PBEsol gives Hf5CP2N2 (Cm) (remark: doubtful: it includes the strain energy of another functional's geometry) a mixing enthalpy with respect to I4/m Hf$_{5}$CN$_{4}$ and I4/m Hf$_{5}$CP$_{4}$ of 201.7 meV/atom.